Computed values

Calculations on CaPRb4 (P-3m1, No. 164) with r²SCAN yield a logarithmic mean energy of the phonons that couple in r2SCAN, with any correction for spin-orbit coupling of 3.4 meV.

With r²SCAN, we obtain for InN3Y4 (P6_3/mmc, No. 194) (spin-orbit: if heavy) a logarithmic mean energy of the phonons that couple in r2SCAN, with any correction for spin-orbit coupling of 11.8 meV, a London penetration depth without defects in r2SCAN, with any correction for spin-orbit coupling of 64 nm, a coherence length without defects in r2SCAN, with any correction for spin-orbit coupling of 3177 nm, a spread of the superconducting gap over the Fermi surface in r2SCAN, with any correction for spin-orbit coupling of 320 % and a product of λ and the phonons' mean square energy in r2SCAN, with any correction for spin-orbit coupling of 222 meV².

Calculations on N3Ti3V (Cm, No. 8) (spin-orbit: if heavy) with r²SCAN yield a logarithmic mean energy of the phonons that couple in r2SCAN, with any correction for spin-orbit coupling of 34.0 meV, a London penetration depth without defects in r2SCAN, with any correction for spin-orbit coupling of 75 nm, a coherence length without defects in r2SCAN, with any correction for spin-orbit coupling of 470 nm and a product of λ and the phonons' mean square energy in r2SCAN, with any correction for spin-orbit coupling of 748 meV².

With r²SCAN, we obtain for CdSi7Sr4 (P-6m2, No. 187) (spin-orbit: if heavy) a logarithmic mean energy of the phonons that couple in r2SCAN, with any correction for spin-orbit coupling of 13.6 meV, a London penetration depth without defects in r2SCAN, with any correction for spin-orbit coupling of 76 nm, a coherence length without defects in r2SCAN, with any correction for spin-orbit coupling of 49 nm, a spread of the superconducting gap over the Fermi surface in r2SCAN, with any correction for spin-orbit coupling of 46 % and a product of λ and the phonons' mean square energy in r2SCAN, with any correction for spin-orbit coupling of 360 meV².

Calculations on Ba3Pd2S (Cmmm, No. 65) (spin-orbit: if heavy) with r²SCAN yield a logarithmic mean energy of the phonons that couple in r2SCAN, with any correction for spin-orbit coupling of 6.4 meV and a product of λ and the phonons' mean square energy of 12 meV².

Calculations on Sc2H2S (P-3m1) (spin-orbit: if heavy) with r²SCAN yield a logarithmic mean energy of the phonons that couple in r2SCAN, with any correction for spin-orbit coupling of 33.1 meV and a product of λ and the phonons' mean square energy in r2SCAN, with any correction for spin-orbit coupling of 484 meV².

Calculations on Ag3Cd4Nb7Ti2 (P4/mmm, No. 123) (spin-orbit: if heavy) with r²SCAN yield a logarithmic mean energy of the phonons that couple in r2SCAN, with any correction for spin-orbit coupling of 13.1 meV, a London penetration depth without defects in r2SCAN, with any correction for spin-orbit coupling of 68 nm, a coherence length without defects of 20 nm, a spread of the superconducting gap over the Fermi surface in r2SCAN, with any correction for spin-orbit coupling of 73 % and a product of λ and the phonons' mean square energy in r2SCAN, with any correction for spin-orbit coupling of 312 meV².

Calculations on Al3Li (R-3m, No. 166) (spin-orbit: if heavy) with r²SCAN yield a logarithmic mean energy of the phonons that couple in r2SCAN, with any correction for spin-orbit coupling of 23.5 meV, a London penetration depth without defects in r2SCAN, with any correction for spin-orbit coupling of 26 nm, a coherence length without defects in r2SCAN, with any correction for spin-orbit coupling of 590 nm, a spread of the superconducting gap over the Fermi surface in r2SCAN, with any correction for spin-orbit coupling of 50 % and a product of λ and the phonons' mean square energy in r2SCAN, with any correction for spin-orbit coupling of 397 meV².

With r²SCAN, we obtain for Ca2InRh3 (P6_3/mmc, No. 194) (spin-orbit: if heavy) a logarithmic mean energy of the phonons that couple in r2SCAN, with any correction for spin-orbit coupling of 12.1 meV, a London penetration depth without defects in r2SCAN, with any correction for spin-orbit coupling of 73 nm, a coherence length without defects in r2SCAN, with any correction for spin-orbit coupling of 2020 nm, a product of λ and the phonons' mean square energy in r2SCAN, with any correction for spin-orbit coupling of 75 meV² and a thermodynamic critical field at 0 K of 2 mT.

Calculations on Be2C2Nb (P-3m1, No. 164) (spin-orbit: if heavy) with r²SCAN yield a logarithmic mean energy of the phonons that couple in r2SCAN, with any correction for spin-orbit coupling of 29.4 meV, a London penetration depth without defects in r2SCAN, with any correction for spin-orbit coupling of 45 nm, a coherence length without defects in r2SCAN, with any correction for spin-orbit coupling of 103 nm, a spread of the superconducting gap over the Fermi surface in r2SCAN, with any correction for spin-orbit coupling of 48 % and a product of λ and the phonons' mean square energy in r2SCAN, with any correction for spin-orbit coupling of 1261 meV².

Calculations on C15 LaMg2 (Fd-3m) (spin-orbit: if heavy) with r²SCAN yield a logarithmic mean energy of the phonons that couple in r2SCAN, with any correction for spin-orbit coupling of 8.6 meV, a London penetration depth without defects in r2SCAN, with any correction for spin-orbit coupling of 72 nm, a coherence length without defects in r2SCAN, with any correction for spin-orbit coupling of 345 nm, a spread of the superconducting gap over the Fermi surface in r2SCAN, with any correction for spin-orbit coupling of 30 %, a product of λ and the phonons' mean square energy in r2SCAN, with any correction for spin-orbit coupling of 81 meV² and a depairing current density without defects of 6 MA/cm².

With r²SCAN, we obtain for lithium monoboride (R-3m, No. 166) (spin-orbit: if heavy) a logarithmic mean energy of the phonons that couple in r2SCAN, with any correction for spin-orbit coupling of 28.1 meV, a London penetration depth without defects in r2SCAN, with any correction for spin-orbit coupling of 58 nm, a coherence length without defects in r2SCAN, with any correction for spin-orbit coupling of 79 nm, a spread of the superconducting gap over the Fermi surface in r2SCAN, with any correction for spin-orbit coupling of 194 %, a product of λ and the phonons' mean square energy in r2SCAN, with any correction for spin-orbit coupling of 2444 meV² and a thermodynamic critical field at 0 K of 55 mT.